DFT (r2SCAN) gives ZrRuPo in F4̄3m a shear modulus of 53 GPa and a Young's modulus of 142 GPa.

r2SCAN+rVV10 gives CsPa₃O₂N₄ in P2₁/m a shear modulus of 52 GPa and a Young's modulus of 139 GPa.

DFT (r2SCAN) gives LaRu in Cmcm a shear modulus of 14 GPa and a Young's modulus of 38 GPa.

r2SCAN+rVV10 gives PdCd4 in I4/m a shear modulus of 23 GPa and a Young's modulus of 64 GPa.

DFT (r2SCAN) predicts that Ni₁₃Pd₄PtIn₆N₄ in P4/mmm has a shear modulus of 63 GPa and a Young's modulus of 171 GPa.

r2SCAN+rVV10 predicts that Mg₅N₂Te₂ in Pbam has a shear modulus of 49 GPa and a Young's modulus of 121 GPa.

r2SCAN+rVV10 gives CuAlSiTe₄ in Pc a shear modulus of 23 GPa and a Young's modulus of 58 GPa.

DFT (r2SCAN) predicts that Sc₃Ru₄Al₁₂ in P6₃/mmc has a shear modulus of 79 GPa and a Young's modulus of 199 GPa.

DFT (r2SCAN) gives LiGaNb₂O₄ in P6₃/mmc a shear modulus of 107 GPa and a Young's modulus of 259 GPa.

DFT (PBEsol) predicts that Rb2BeSiTe2Se2 in C2/c has a shear modulus of 7 GPa and a Young's modulus of 17 GPa.

r2SCAN+rVV10 predicts that La₃AlBr₃ in I4₁32 has a shear modulus of 17 GPa and a Young's modulus of 42 GPa.

DFT (PBEsol) predicts that BaPtAu₂Ga₄ in P4/mmm has a shear modulus of 25 GPa and a Young's modulus of 69 GPa.

DFT (r2SCAN) predicts that Sr₄Ca₆(O₂)(PO₄)₆ in P3̄ has a shear modulus of 48 GPa and a Young's modulus of 123 GPa.

DFT (r2SCAN) predicts that Sr5Bi2SnO12 in P21/c has a shear modulus of 57 GPa and a Young's modulus of 148 GPa.

r2SCAN+rVV10 gives Ta₂Ga₂C in P6₃/mmc a shear modulus of 94 GPa and a Young's modulus of 239 GPa.

DFT (r2SCAN) gives HfMo₇ in C2/m a shear modulus of 106 GPa and a Young's modulus of 278 GPa.

DFT (r2SCAN) gives PaCo₅H₂ in Cmmm a shear modulus of 57 GPa and a Young's modulus of 154 GPa.

r2SCAN+U predicts that Y3TiO6 in Ia-3 has a shear modulus of 57 GPa and a Young's modulus of 153 GPa.

r2SCAN+rVV10 gives LiLaGeS₃ in Pnma a shear modulus of 29 GPa and a Young's modulus of 73 GPa.

DFT (r2SCAN) gives Ba₂Ti₃NbAs₄O₂ in Cmmm a shear modulus of 44 GPa and a Young's modulus of 111 GPa.

r2SCAN+U+rVV10 predicts that T′-phase Pr₂CuO₄ has a shear modulus of 69 GPa and a Young's modulus of 180 GPa.

r2SCAN+rVV10 gives Bi7Se11 in R-3m a shear modulus of 15 GPa and a Young's modulus of 40 GPa.

DFT (r2SCAN) gives Co5SiB2 in I4/mcm a shear modulus of 103 GPa and a Young's modulus of 271 GPa.

DFT (r2SCAN) predicts that Y₇Ni₂₂ in Fm3̄m has a shear modulus of 66 GPa and a Young's modulus of 168 GPa.